At the DFT (r2SCAN) level, the lithium gadolinium copper phosphide LiGdCu2P2 (space group P-3m1) shows a volume magnetization μ0M of 0.90 T and a Fermi-level spin polarization of 61 %.
At the r²SCAN+U level, the lithium magnesium vanadium fluoride Li2MgVF6 (space group R3) shows a volume magnetization μ0M of 0.34 T.
At the r²SCAN+rVV10 level, the sodium uranium hafnium selenide Na2U2HfSe6 (space group C2/m) shows a volume magnetization μ0M of 0.23 T and a Fermi-level spin polarization of 100 %.
According to DFT (r2SCAN), the scandium gallium oxide Sc6Ga2O (space group Fm-3m) has a volume magnetization μ0M of 0.26 T and a Fermi-level spin polarization of 71 %.
According to DFT (r2SCAN), the lanthanum indium germanide La2InGe (space group Amm2) has a volume magnetization μ0M of 0.098 T and a Fermi-level spin polarization of 22 %.
At the r²SCAN+rVV10 level, C36H42Cr (space group C2) shows a volume magnetization μ0M of 0.035 T.
At the r²SCAN+U level, the rubidium nickel palladium fluoride Rb2Ni3PdF12 (space group R-3m) shows a volume magnetization μ0M of 0.086 T.
According to r²SCAN+U, Fe4P7O24 (space group P-1) has a volume magnetization μ0M of 0.13 T.
According to DFT (r2SCAN), Ca3Ni7Pt2 intermetallic (space group R-3m) has a volume magnetization μ0M of 0.19 T and a Fermi-level spin polarization of -51 %.
At the r²SCAN+rVV10 level, the thallium manganese neptunium selenide Tl3Mn2NpSe6 (space group C2/m) shows a volume magnetization μ0M of 0.45 T and a Fermi-level spin polarization of 97 %.
According to DFT (r2SCAN), Cu4FeSe4 (space group I-42m) has a volume magnetization μ0M of 0.27 T and a Fermi-level spin polarization of 100 %.
According to DFT (r2SCAN), Fe3Ni2Pd2 intermetallic (space group Cmmm) has a volume magnetization μ0M of 1.49 T and a Fermi-level spin polarization of -59 %.
According to DFT (r2SCAN), YFe2Co (space group R-3m) has a volume magnetization μ0M of 1.12 T and a Fermi-level spin polarization of -18 %.
According to DFT (r2SCAN), Ti12TaSn3 intermetallic (space group Pmmm) has a volume magnetization μ0M of 0.22 T and a Fermi-level spin polarization of 24 %.
At the r²SCAN+U level, the barium vanadium fluoride Ba2V2F11 (space group P3_2) shows a volume magnetization μ0M of 0.13 T.
At the DFT (r2SCAN) level, FePt2Au intermetallic (space group P4/mmm) shows a volume magnetization μ0M of 0.78 T and a Fermi-level spin polarization of -35 %.
At the DFT (r2SCAN) level, BaNiRuP2 (space group I-4m2) shows a volume magnetization μ0M of 0.064 T and a Fermi-level spin polarization of 26 %.
According to DFT (r2SCAN), V6CoRu5 intermetallic (space group Immm) has a volume magnetization μ0M of 0.43 T and a Fermi-level spin polarization of 70 %.
According to r²SCAN+U, the cobalt rhodium titanium oxide CoRh2TiO6 (space group R3) has a volume magnetization μ0M of 0.33 T.
At the DFT (r2SCAN) level, V6Cr5Mn intermetallic (space group Immm) shows a volume magnetization μ0M of 0.26 T and a Fermi-level spin polarization of -68 %.
According to DFT (r2SCAN), Ba14SrPt intermetallic (space group Amm2) has a volume magnetization μ0M of 0.004 T and a Fermi-level spin polarization of 2 %.
At the r²SCAN+rVV10 level, the rubidium copper plutonium chloride RbCuPuCl5 (space group C2/c) shows a volume magnetization μ0M of 0.25 T.
According to DFT (r2SCAN), Rh2Sn intermetallic (space group Pnma) has a volume magnetization μ0M of 0.080 T and a Fermi-level spin polarization of 25 %.
At the DFT (r2SCAN) level, the calcium gallium tin oxide Ca3Ga3Sn2O12 (space group Ia-3d) shows a volume magnetization μ0M of 0.047 T and a Fermi-level spin polarization of -94 %.